Calculated properties

Calculations on Ba2LaSbO6 (R-3) with vdW-DF-C09 yield an energy of formation of -2.94 eV/atom.

Calculations on InBNAs (R3m) with PBEsol yield an energy of formation of -0.13 eV/atom.

With r2SCAN+rVV10, we obtain for CuH4NiO4 (P-1) (remark: doubtful: it includes the strain energy of another functional's geometry) an energy of formation of -1.00 eV/atom.

With PBE+D3(BJ), we obtain for ordered MoSe1.5Te0.5 (P-3m1) an energy of formation of -0.56 eV/atom.

Calculations on NaGaTe2 (sodium gallium telluride) (I4/mcm) with PBEsol yield an energy of formation of -0.57 eV/atom.

With r2SCAN, we obtain for InGa3Al2N6 (indium gallium aluminum nitride) (P3m1) an energy of formation of -0.82 eV/atom.

Calculations on ordered HgS0.25Se0.75 (P3m1) with LDA (remark: doubtful: it includes the strain energy of another functional's geometry) yield an energy of formation of -0.16 eV/atom.

Calculations on Na4PtPdC4 (sodium platinum palladium carbide) (P-3m1) with PBEsol yield an energy of formation of 0.05 eV/atom.